Crystal; Space group; Case; Functional; Result
PtPdV6Si4; Pm, monoclinic; on the lattice of PtPdNi6Si4; HSE06 hybrid DFT; density of states within about 0.4 eV of the Fermi energy 0.354 states/eV per atom
Zr2WTi2C5; R-3m, rhombohedral; at 4 GPa; HSE12s; density of states within about 0.4 eV of the Fermi energy 0.168 states/eV per atom
ZrPd6Ga; Amm2, orthorhombic; +1% biaxial strain in the (001) plane; r2SCAN meta-GGA; "density of states within about 0.4 eV of the Fermi energy 0.407 states/eV per atom; elastic strain energy 2.662 meV per atom; half-trace of the in-plane stress tensor (compression negative) 2.764 GPa"
ordered WFe3Si0.5Ge1.5; I4mm, tetragonal; -1.2% biaxial strain in the (001) plane; MVS; density of states within about 0.4 eV of the Fermi energy 0.658 states/eV per atom
MoPt12; Im-3; -; rMGGAC; density of states within about 0.4 eV of the Fermi energy 1.026 states/eV per atom
TaTiIr10; Pmmm, orthorhombic; +2% biaxial strain in the (001) plane; r2SCAN meta-GGA; "density of states within about 0.4 eV of the Fermi energy 0.737 states/eV per atom; elastic strain energy 19.64 meV per atom; half-trace of the in-plane stress tensor (compression negative) 10.55 GPa"
ordered In2.5Al0.5N2P; P3m1, trigonal; -; r2SCAN meta-GGA; density of states within about 0.4 eV of the Fermi energy 0.080 states/eV per atom
Ta3WSeTe7; R3m, rhombohedral; -; vdW-DF-cx; density of states within about 0.4 eV of the Fermi energy 0.579 states/eV per atom